DFT results

Q: What does r2SCAN with semicore states give for an In atom (bonded to 4 O at 2.01 to 2.14 Å) in amorphous InGaZnO4 of low density (5.53 g/cm³) (defect-free, quenched sample 7) (remark: such values missed their lab check, which had only other elements; a learned potential made the glass)?
A: The ¹¹⁵In quadrupolar coupling constant C_Q is 347 MHz.

Task: estimate the HSE06 on r2SCAN geometries result for an In atom (bonded to 6 O at 2.07 to 2.28 Å) in a-In–Ga–Zn–O with cation ratio In:Ga:Zn = 4:1:1 (sample 1, generated by quenching, no defect introduced) (remark: such values missed their lab check, which had only other elements; a learned potential made the glass).
Answer: ¹¹⁵In quadrupolar coupling constant C_Q 127 MHz